diamond cubic Si (space group Fd-3m), interstitial C, charge -1, spin 1/2, about Cs symmetry, nucleus: Si with 4 Si at 2.33 to 2.36 Å, 5.49 Å from the atom with the most spin, mean of 2 alike by DD-PBE0 on HSE06 geometries => atomic spin population (Voronoi partitioning) 0.009 electrons